## Ni-Pd-Cu-Sn compound NiPd2CuSn4 (C2/m)
SevenNet-l3i5 (machine-learned potential) results
ΔHf: -0.3 eV per atom